At the hybrid DFT (HSE06) level, a Ga substitutional on Sn in SnNi₆Se₂ [No. 8] (1 out of 4) shows a substitution energy E_sub of -0.47 eV. At the HISS level, the (101̄0) Ti₃Zr₃Ge₂Si surface [No. 189] (thickness t = 18.2 Å) (remark: doubtful: it includes the strain energy of another functional's geometry) shows a surface energy γ of 2.40 J/m². According to DFT-LDA, the neutral H interstitial in TaTi₂B₆ [No. 162] (calculated in a cell of 27 atoms) has a density of states within about 0.4 eV of the Fermi energy of 0.234 states/eV per atom. According to DFT-LDA, Pd₃Pt₄ [No. 71] has a calculated E_gap of 0.00 eV. At the DFT (PBEsol) level, the (112̄0) AuRbCsCl surface [No. 160] (thickness t = 12.0 Å) shows a calculated E_gap of 2.73 eV. According to hybrid DFT (HSE06), Ta₂ZnCaN₂O₄ [No. 121] has an energy of mixing ΔE_mix (reference states: CaTaNO₂ and ZnTaNO₂, both in space group I4/mcm) of -1.957 meV per atom. According to DFT-LDA, In2HfSiO7 [Cm] (remark: doubtful) has a direction-averaged hole mass m_h (harmonic mean) of 2.929 m_0. At the AM05 level, a film, in (101) orientation, of Ga₂CuTe₄ (approximately 10 Å thick, indexed in the ordered unit cell, with Se on the outermost Te sites) shows a calculated E_gap of 0.00 eV. At the r2SCAN+rVV10 level, Se substituting for I in Na2TcI6 [R-3] (1 in 24) shows a substitution energy E_sub of 0.50 eV. According to EAM (force field), the (010) Ni₂Ti₁₃ surface [No. 2] (thickness t = 12.8 Å) has a surface energy γ of 1.66 J/m². According to N12, In₅Ni [No. 140] has a density of states within about 0.4 eV of the Fermi energy of 0.368 states/eV per atom. At the DFT (r2SCAN) level, AuAg₃Ta₈ [No. 1] shows an average volume per atom of 17.9 A^3/atom. At the HISS level, the (010) SrHOBr surface [No. 12] (thickness t = 10.6 Å) (remark: doubtful: it includes the strain energy of another functional's geometry) shows a surface energy γ of 0.41 J/m². According to optB88-vdW, a neutral Cu-on-Sb antisite in Cu3SbTe4 [I-42m] (40-atom cell) has a density of states within about 0.4 eV of the Fermi energy of 0.487 states/eV per atom. At the DFT (r2SCAN) level, NiTiSrAs₂ [No. 119] shows a bulk modulus of 71 GPa. At the PET-OMat-S (machine-learned potential) level, BaCaNi4Ge2 [P-6m2] shows an E_f of -0.40 eV atom⁻¹. According to HSE03+SOC, the (010) TaSr₂RbO₅ surface [No. 71] (thickness t = 6.2 Å) has a calculated direct band gap of 3.104 eV. At the MS0 level, a neutral Sr vacancy in SrCuInS3 [Cmcm] (36-atom cell) shows a calculated max. energy gap near E_F of 1.181 eV and a calculated ε(lowest unoccupied) − ε(highest occupied) of 0.000 eV. At the WC level, a Bi substitutional on Pb in Pb₂Pt [No. 140] (1 out of 16) shows a density of states within about 0.4 eV of the Fermi energy of 0.486 states/eV per atom. At the SOGGA level, a Zn substitutional on Pd (next to 6 Ga and 3 U) in GaPdU [No. 189] (11.1% Zn-doped) shows a density of states within about 0.4 eV of the Fermi energy of 1.857 states/eV per atom, a spin polarization near the Fermi level of 68.14 %, a M_tot per cell of 19.85 μ_B and a maximum local spin moment of 2.124 μ_B. According to DFT (PBEsol), the (100) PtIr₃ surface [No. 139] (thickness t = 5.8 Å) has a surface energy γ of 2.98 J/m². At the hybrid DFT (HSE06) level, the (112̄0) ordered InP₀.₇₅As₀.₂₅ surface [No. 156] (thickness t = 6.3 Å) shows a calculated E_gap of 1.84 eV. At the DFT (r2SCAN) level, a neutral Zn antisite on the Hg site in ordered Hg₀.₂₅Zn₀.₇₅S₀.₇₅Se₀.₂₅ [No. 160] (supercell size: 32 atoms, reference: pure elements) shows an energy of formation of -1.59 eV. At the mBEEF level, the (100) surface of NbPd2 [I4/mmm] (5.0 Å film) shows a calculated E_gap of 0.00 eV. At the MS0 level, the (010) Mo₂WTa₂ surface [No. 42] (thickness t = 4.6 Å) (remark: doubtful: it includes the strain energy of another functional's geometry) shows a surface energy γ of 2.94 J/m². According to DFT (PBEsol), the (100) Ga₃Co surface [No. 136] (thickness t = 9.3 Å) has a density of states within about 0.2 eV of the Fermi energy of 0.555 states/eV per atom. At the DFT (r2SCAN) level, the (100) AlIr₂TaSr surface [No. 119] (thickness t = 4.2 Å) shows a calculated E_gap of 0.00 eV. According to hybrid DFT (HSE06), Cu₃BaO₄ [No. 65] (remark: doubtful) has a calculated max. energy gap near E_F of 2.631 eV, a calculated ε(lowest unoccupied) − ε(highest occupied) of 2.631 eV and a maximum local spin moment of 0.647 μ_B. At the DFT (PBEsol) level, the (001) Zn₄Ni₂Y surface [No. 136] (thickness t = 8.0 Å) shows a surface energy γ of 1.55 J/m². According to DFT (PBEsol), the (100) AuAsTe surface [No. 12] (thickness t = 5.9 Å) (remark: doubtful) has a density of states within about 0.2 eV of the Fermi energy of 0.402 states/eV per atom. According to DFT (r2SCAN), Hf₄GeC₂P [No. 187] has a density of states within about 0.4 eV of the Fermi energy of 0.297 states/eV per atom. According to DFT (PBEsol), a Bi substitutional on Te in a sheet of WSTe (1 out of 12) has a substitution energy E_sub of 1.56 eV.